First-principles data

titanium nitride, interstitial B (B_{i}) diffusion, path: the lowest for long-range travel by RPBE (remark: not checked against measurements) → migration barrier 1.06 eV
Si adatom on the Si-terminated (021) surface of C49 ZrSi2, surface reconstruction not considered by RPBE (remark: the same calculation in r2SCAN missed its lab check on pure metals' adatoms; a lower path may exist; another, rearranged cut of this plane is lower; this ideal face wouldn't be stable in equilibrium) → hopping barrier across [100] 1.30 eV
alpha-aluminum oxide [R-3c, No. 167], interstitial Ca (Ca_{i}) diffusion, path: the lowest for long-range travel, charge +2 by PBEsol (remark: not checked against measurements) → migration barrier 3.23 eV, volume of migration, defined as +∂E_m/∂p 7.0 Å³, strain derivative of the migration barrier for biaxial strain in the (001) plane (tensile positive) 268 meV/%, min. dE_m/dε over orientations (uniaxial stress ∥ [100], tensile ε > 0) 73 meV/%, max. dE_m/dε over orientations (uniaxial stress ∥ [100], tensile ε > 0) 107 meV/%
monoclinic hafnia, V_{O}-mediated F_{O} diffusion, path: the lowest for long-range travel within one plane, charge +3 by PBEsol (remark: the pair may not be bound; not checked against measurements) → migration barrier 1.36 eV
molybdenum [Im-3m, No. 229], Hf diffusion via vacancies, Mo-site substitutional–vacancy pair, vacancy also on the Mo site by PBEsol on r²SCAN geometries (remark: not checked against measurements) → migration barrier in all three dimensions 1.31 eV, highest transition-state energy among the impurity hops, referenced to the ground-state impurity–vacancy complex 0.89 eV, vacancy–solute binding energy, positive for attraction 0.07 eV
Ni vacancy on Ni/Si-terminated δ-Ni2Si(001), most stable termination, unreconstructed by PBEsol (remark: the same calculation in r2SCAN missed its lab check on pure metals' adatoms; a lower path may exist; a lower form of the defect may exist; this ideal face wouldn't be stable in equilibrium) → hopping barrier across [010] 1.72 eV, Q_⊥ (E_f + E_m) for diffusion perpendicular to [010], stoichiometric crystal at 300 °C 2.17 eV
Al adatom on the Ca-terminated C15 Al2Ca(111) surface, as-cleaved surface cell kept, top atoms shifted to the lowest minimum found by RPBE (remark: the same calculation in r2SCAN missed its lab check on pure metals' adatoms; uses lower magnetic states in which it wasn't relaxed; this form of the face wouldn't be stable in equilibrium) → migration barrier 0.64 eV, effective diffusion barrier, formation energy plus migration barrier, stoichiometric crystal at 300 °C 1.46 eV
PtAl2 [Fm-3m], Pt vacancy by RPBE (remark: the same calculation in r2SCAN missed its lab check on diffusion in compounds; a lower path may exist) → migration barrier 2.58 eV, activation enthalpy of diffusion, ΔH_f + ΔH_m, at stoichiometry and 300 °C 4.20 eV
C [Fd-3m], B migration by the vacancy mechanism, path: the lowest for long-range travel, on C's site, paired with a vacancy of C, charge -1 by r2SCAN → migration barrier 4.31 eV
scandium monosilicide [Cmcm, No. 63], V_{Sc} center by r2SCAN (remark: this method missed its lab check on diffusion in compounds) → migration barrier along the a axis 2.24 eV, total activation enthalpy of diffusion along [100], ΔH_f + ΔH_m, at stoichiometry and 300 °C 4.36 eV, b-axis migration barrier 2.87 eV, activation energy for diffusion along b (formation + migration), stoichiometric crystal at 300 °C 4.99 eV, migration energy E_m (∥ c) 2.24 eV, activation energy for diffusion along c (formation + migration), stoichiometric crystal at 300 °C 4.36 eV
Nb4N3 [I4/mmm, No. 139], W diffusion via vacancies, Nb-site substitutional–vacancy pair, vacancy also on the Nb site by PBEsol on r²SCAN geometries (remark: not checked against measurements; activation energies built on it missed their lab check) → in-plane migration barrier, (001) plane 3.76 eV, upper bound on the barrier to 3D long-range migration, E_m 4.76 eV, highest transition-state energy among the impurity hops, referenced to the ground-state impurity–vacancy complex 3.76 eV
TaC [Fm-3m], Ru migration by the vacancy mechanism, on Ta's site, paired with a vacancy of Ta by RPBE on r²SCAN geometries (remark: not checked against measurements; activation energies built on it missed their lab check) → migration barrier in all three dimensions 4.54 eV, highest transition-state energy among the impurity hops, referenced to the ground-state impurity–vacancy complex 2.98 eV
aluminum adatom on the (110) face of fcc aluminum, surface reconstruction not considered by RPBE (remark: the same calculation in r2SCAN missed its lab check; this ideal face wouldn't be stable in equilibrium) → activation energy for migration along [-110] 0.40 eV, hopping barrier across [-110] 0.51 eV
TiSi2 [Fddd], Al migration by the vacancy mechanism, on Si's site, paired with a vacancy of Si, axes a < b < c by RPBE on r²SCAN geometries (remark: not checked against measurements; activation energies built on it missed their lab check) → migration barrier in all three dimensions 0.69 eV, highest transition-state energy among the impurity hops, referenced to the ground-state impurity–vacancy complex 0.49 eV
monoclinic zirconium dioxide [P21/c, No. 14], interstitial Ni (Ni_{i}) diffusion, path: the lowest for long-range travel within one plane, charge 0 by HSE06 (remark: not checked against measurements) → migration barrier 1.72 eV, volume of migration, defined as +∂E_m/∂p 7.6 Å³, strain derivative of the migration barrier for biaxial strain in the (001) plane (tensile positive) -94 meV/%, dE_m/dε (uniaxial stress ∥ [100], tensile ε > 0) -65 meV/%
Cu adatom on the Al/Cu-terminated (20-1) surface of C2/m CuAl, ideal cut, cell with β = 125° by RPBE (remark: the same calculation in r2SCAN missed its lab check on pure metals' adatoms; a lower form of the defect may exist; another, rearranged cut of this plane is lower; this ideal face wouldn't be stable in equilibrium) → activation energy for migration along [0-10] 0.89 eV